Task: estimate the r2SCAN result for the Au2Li3Mg(01-12) surface in P-3m1.
Answer: surface energy γ 0.75 J/m²

Task: estimate the r²SCAN+rVV10 result for the (0001) surface of Hf2Se in P63/mmc.
Answer: surface energy γ 1.52 J/m²

Task: estimate the r²SCAN+rVV10 result for the Bi2GeTe4(10-17) surface in R3m (remark: may be polar).
Answer: surface energy γ 0.43 J/m²

Q: What does r²SCAN+rVV10 give for the titanium tritelluride(10-2) surface in P21/m?
A: The surface energy γ is 0.26 J/m².

Task: estimate the r2SCAN result for the (100) surface of MnCo3Ge2 in Pmma.
Answer: surface energy γ 1.14 J/m²

Q: What does r2SCAN give for the FLaPo(10-10) surface in P63/mmc?
A: The surface energy γ is 0.43 J/m².

Q: What does r2SCAN give for the C15 Co2Zr(211) surface in Fd-3m?
A: The surface energy γ is 2.41 J/m².

Q: What does r2SCAN give for the AgGa2Sc3(0001) surface in P-3m1?
A: The surface energy γ is 1.34 J/m².